We ran DFT-r2SCAN on FeCoP4 (P2/m) and found that its ΔE_f is -0.46 eV atom⁻¹. When monoclinic Bi1 Cd1 Cl1 O2 (P21/m, #11) is calculated with DFT-r2SCAN, the r2SCAN gap without SOC is 3.51 eV.